Calculated properties

Crystal & Space group & Case & Method & Remark & Result \\
\hline
trigonal NbNi$_2$Rh$_3$Al$_2$ & P3m1 & using the NbNi$_2$Cu$_3$Al$_2$ cell parameters & GGA-PBEsol & - & density of states N(E) averaged over approximately E$_F$ ± 0.2 eV 0.714 states/eV per atom \\
tetragonal Lu$_4$ScAl$_5$ & P4/mmm & using the Lu$_4$ScIn$_5$ cell parameters & MS-B86bl & - & density of states N(E) averaged over approximately E$_F$ ± 0.2 eV 0.709 states/eV per atom \\
monoclinic Co$_3$AlNi$_4$ & P2/m & using the Co$_3$CuNi$_4$ cell parameters & HSE06 hybrid DFT & - & density of states N(E) averaged over approximately E$_F$ ± 0.2 eV 0.268 states/eV per atom; spin polarisation of the electronic states near the Fermi level -16.52 %; maximum site-projected spin moment 2.017 μB \\
hexagonal SnS & P6$_3$/mmc & - & r2SCAN meta-GGA & - & density of states N(E) averaged over approximately E$_F$ ± 0.2 eV 0.140 states/eV per atom; relative energy E$_{rel}$ (reference: Imm2 structure) 113.2 meV per atom \\
rhombohedral Mg$_2$RhCuO$_6$ & R3 & +3% axial strain along [11$\bar{2}$0] at fixed cross-section & GGA-PBEsol & doubtful: the average over energy may be far from the value at the Fermi level itself, and can even change the other way & density of states N(E) averaged over approximately E$_F$ ± 0.2 eV 0.689 states/eV per atom \\
orthorhombic Nb$_3$AlN & Cmcm & - & SCAN+rVV10 & - & density of states N(E) averaged over approximately E$_F$ ± 0.2 eV 0.533 states/eV per atom \\
Mg2Pt2ZnIn & P-4m2 & at 8 GPa & GGA-PBEsol & - & density of states N(E) averaged over approximately E$_F$ ± 0.2 eV 0.402 states/eV per atom \\
orthorhombic TiTaRe$_3$ & Fmm2 & at 20 GPa & MVS & - & density of states N(E) averaged over approximately E$_F$ ± 0.2 eV 0.492 states/eV per atom \\
tetragonal LaAu$_4$Pb$_3$ & P4/mmm & - & HISS & doubtful & density of states N(E) averaged over approximately E$_F$ ± 0.2 eV 0.269 states/eV per atom \\
tetragonal Y$_2$PN$_2$ & I4/mmm & - & DFT-LDA & - & density of states N(E) averaged over approximately E$_F$ ± 0.2 eV 0.431 states/eV per atom \\
monoclinic SnMoSSe$_3$ & Pm & - & r²SCAN+rVV10 & - & density of states N(E) averaged over approximately E$_F$ ± 0.2 eV 0.325 states/eV per atom; G$_H$ 23.16 GPa; Hill Young's modulus E$_H$ 57.40 GPa; Voigt-Reuss-Hill Poisson ratio ν$_{VRH}$ 0.239 \\
NbSi2O6 & P-31m & -0.75% uniaxial strain along [0001] & r²SCAN+rVV10 & - & density of states N(E) averaged over approximately E$_F$ ± 0.2 eV 0.616 states/eV per atom \\
tetragonal Au$_2$AlBO$_4$ & I$\bar{4}$ & using the Ag$_2$AlBO$_4$ cell parameters & GGA-PBEsol & - & density of states N(E) averaged over approximately E$_F$ ± 0.2 eV 0.445 states/eV per atom \\
cubic TiCu$_5$ & F$\bar{4}$3m & uniaxial strain ε = +1.5% along [110] & BEEF-vdW & - & density of states N(E) averaged over approximately E$_F$ ± 0.2 eV 0.714 states/eV per atom; E$_{strain}$ 1.365 meV per atom; tension-positive uniaxial stress 2.270 GPa \\
Mn6SiGeC2 & I-42m & +3% biaxial strain in the (001) plane, other dimensions held & HSE06 hybrid DFT & doubtful: it relaxed to a cell whose proportions differ from the given one's by over 8% & density of states N(E) averaged over approximately E$_F$ ± 0.2 eV 0.341 states/eV per atom; spin polarisation of the electronic states near the Fermi level -21.94 %; maximum site-projected spin moment 3.959 μB; E$_{strain}$ 17.31 meV per atom; mean in-plane normal stress in the tension-positive convention 6.078 GPa \\
tetragonal Rh$_5$InAl$_4$ & P4/mmm & - & HSE12s & - & density of states N(E) averaged over approximately E$_F$ ± 0.2 eV 0.220 states/eV per atom \\
CaNbS3 & Pm-3m & - & r²SCAN+SOC & - & density of states N(E) averaged over approximately E$_F$ ± 0.2 eV 0.275 states/eV per atom \\
L12 PtNi$_3$ & Pm$\bar{3}$m & - & PBEsol+SOC & - & density of states N(E) averaged over approximately E$_F$ ± 0.2 eV 1.672 states/eV per atom; maximum site-projected spin moment 0.634 μB; highest atom-resolved orbital moment m$_L$ in absolute value 0.095 μB \\
tetragonal La$_2$BiAs & P4/mmm & at 1 GPa & r2SCAN meta-GGA & - & density of states N(E) averaged over approximately E$_F$ ± 0.2 eV 0.059 states/eV per atom \\
rhombohedral RuNi$_3$Ag$_3$Al & R3m & - & GGA-PBEsol & - & density of states N(E) averaged over approximately E$_F$ ± 0.2 eV 0.839 states/eV per atom; spin polarisation of the electronic states near the Fermi level -18.10 %; maximum site-projected spin moment 1.002 μB \\
hexagonal Zr$_5$AlC$_2$ & P$\bar{6}$m2 & - & HSE06 hybrid DFT & - & density of states N(E) averaged over approximately E$_F$ ± 0.2 eV 0.258 states/eV per atom \\
tetragonal Ir$_3$Rh$_5$ & P4/mmm & - & r²SCAN+rVV10 & - & density of states N(E) averaged over approximately E$_F$ ± 0.2 eV 1.071 states/eV per atom \\
PdAu3Sn6 & P3m1 & -0.8% biaxial strain in the (0001) plane & r²SCAN+rVV10 & doubtful: the average over energy may be far from the value at the Fermi level itself, and can even change the other way & density of states N(E) averaged over approximately E$_F$ ± 0.2 eV 0.396 states/eV per atom \\
tetragonal Zr$_3$HfCN$_3$ & P4/mmm & - & DFT-LDA & - & density of states N(E) averaged over approximately E$_F$ ± 0.2 eV 0.290 states/eV per atom \\
Y6Te2S & C2/m & - & MS0 & doubtful: the cell's symmetry or starting geometry may have kept it from a lower structure & density of states N(E) averaged over approximately E$_F$ ± 0.2 eV 1.046 states/eV per atom \\
monoclinic Ca$_2$NiN$_2$ & C2/m & uniaxial strain ε = -1% along [010] & optB88-vdW & - & density of states N(E) averaged over approximately E$_F$ ± 0.2 eV 0.388 states/eV per atom \\
tetragonal PtZn$_3$ & I4/mmm & - & OFR2 & - & density of states N(E) averaged over approximately E$_F$ ± 0.2 eV 0.230 states/eV per atom; ⟨v$_F$⟩ 9.802 10⁵ m/s \\
rhombohedral YPd$_4$Cu$_2$Si & R$\bar{3}$m & +1.5% biaxial strain parallel to (0001) & r2SCAN meta-GGA & - & density of states N(E) averaged over approximately E$_F$ ± 0.2 eV 0.450 states/eV per atom; mean in-plane normal stress in the tension-positive convention 3.180 GPa \\
tetragonal ZrNbGa & I4/mmm & uniaxial strain ε = +3% along [110] & mBEEF & - & density of states N(E) averaged over approximately E$_F$ ± 0.2 eV 0.857 states/eV per atom \\
monoclinic LaPtAu$_2$ & C2/c & uniaxial strain ε = +1.6% along [100] & r2SCAN meta-GGA & - & density of states N(E) averaged over approximately E$_F$ ± 0.2 eV 0.364 states/eV per atom; E$_{strain}$ 1.067 meV per atom; tension-positive uniaxial stress 1.015 GPa \\
Ge2Ga2Te5 & P-3m1 & - & MN12-SX & - & density of states N(E) averaged over approximately E$_F$ ± 0.2 eV 0.201 states/eV per atom \\
tetragonal RuRh$_8$ & I4/mmm & ε$_{biax}$ = +2% in the (001) plane, all other strains zero & GGA-PBEsol & - & density of states N(E) averaged over approximately E$_F$ ± 0.2 eV 1.170 states/eV per atom; E$_{strain}$ 21.18 meV per atom; mean in-plane normal stress in the tension-positive convention 12.27 GPa \\